Computed values

DFT (r2SCAN) run on baddeleyite (ZrO₂), C_O-Vac_O complex finished: lowest energy found relative to the nearest pair (charge 0, 4.75 Å apart) = 1.02 eV, lowest energy found relative to the nearest pair (charge 0, 4.85 Å apart) = 1.16 eV
DFT (r2SCAN) run on baddeleyite-type HfO₂, W_Hf-Zr_Hf complex finished: lowest energy found relative to the nearest pair (charge +2, 4.54 Å apart) = 0.01 eV
DFT (r2SCAN) run on 3C-SiC, Al_Si-C_Si complex finished: lowest energy found relative to the nearest pair (charge -1, 4.36 Å apart) = 0.00 eV
DFT (r2SCAN) run on wurtzite GaN [P6₃mc, no. 186], Ge_Ga-Vac_Ga complex finished: lowest energy found relative to the nearest pair (charge -2, 4.5 Å apart) = 0.47 eV